[DFT-PBEsol] isolated sodium atom adsorbed on the graphene basal plane (remark: the same calculation in r2SCAN+rVV10 missed its lab check on metal adatoms): adsorption energy from the free atom (negative if bound) = -0.749 eV
[PBEsol on HSE06 geometries] tetragonal SrTiO3, Na–Na complex (Na(Sr)–Na(Sr)), charge -1, spin 1/2, about C1 symmetry, nucleus: Sr with 12 O at 2.63 to 2.92 Å, 2.92 Å from the atom with the most spin (remark: this charge is never the stable one; some of the distortion may be the host's own): quadrupole coupling eQVzz/h of ⁸⁷Sr = 8.48 MHz, net spin on the atom (in its Voronoi cell) = -0.002 electrons
[RPBE//rev-vdW-DF2] RhF6 adsorbed on a MnP-type RhSi(011) slab (axes b < a < c), Si-terminated and precovered with 7.6 I per nm², surface cell area 1.58 nm² (remark: the same calculation in rev-vdW-DF2 missed its lab check on clean surfaces; the layer rearranges into a higher form than its reference, and a lower one may exist): adsorption energy (negative if bound) = -2.50 eV
[r2SCAN+rVV10] amorphous InGaZnO4 with 6.9 OH/nm², band of the scissor of SiH2 bonded to N and O (mixed with the C-C stretch of CH3 bonded to C; one mode per cell) at the reacting site before the step O-SiH2(NEt2)* + H2O → O-SiH2(OH)* + HNEt2 (earlier: SiH2(NEt2)2 binds at O-H and loses NEt2 as HNEt2), cell area 1.2 nm² (remark: one small patch, and a learned potential made the glass): share of the named motion in the band = 17 %
[PBEsol ΔSCF on HSE06 geometries] HfO2/SiO2/(001) Si heterostructure, Si atom (bonded to 1 H at 1.60 Å, 2 O at 1.67 to 1.75 Å and 2 Si at 2.32 to 2.38 Å; bonded to the added H; 0.5 Å into the Si from the Si/SiO2 interface at the channel's upper face) at interstitial H (charge -1; 0.9 Å into the Si from the Si/SiO2 interface at the channel's upper face) in a stack (remark: atoms' shifts narrowly missed their lab check; one small model of the interface; the frozen core made Si's shifts 12% too large in test molecules): core-level Si 2p binding-energy shift (relative to the mean line inside the Si without the defect) = 0.59 eV, initial-state part of the Si 2p shift (relative to the mean line inside the Si without the defect) = 0.04 eV, final-state (screening) part of the Si 2p shift (relative to the mean line inside the Si without the defect) = 0.55 eV
[PBEsol on HSE06 geometries] diamond-cubic Ge (Fd-3m), interstitial Fe, at the measured lattice, charge +1, spin 3/2, about C3v symmetry, nucleus: Ge with 4 Ge at 2.44 to 2.45 Å, 4.75 Å from the atom with the most spin, mean of 3 alike (remark: the isotropic part lacks core polarization): isotropic ⁷³Ge hyperfine coupling a = -1.84 MHz, axial ⁷³Ge hyperfine coupling b (A∥ = a + 2b) = -0.20 MHz
[rev-vdW-DF2] α-cristobalite SiO2(101) with 4.9 single silanols per nm², band of the bend of OH bonded to Si (mixed with the Si-O stretch of OH bonded to Si; one mode per cell) at the reacting site after the step O-H* + Hf(MeCp)2Me(OMe) → O-Hf(MeCp)2Me* + MeOH, 1.6 nm² cell (remark: not checked against measurements; the product may have lower forms): infrared intensity (per cell, field normal to the surface) = 56 km/mol
[r2SCAN on HSE06 geometries] 3C-SiC, substitutional Mg on the Si site (Mg(Si)), 3C polytype, charge +1, spin 3/2, about Td symmetry, nucleus: C with 4 Si at 1.88 to 1.89 Å, 5.97 Å from the atom with the most spin, mean of 12 alike: net spin on the atom (in its Voronoi cell) = 0.013 electrons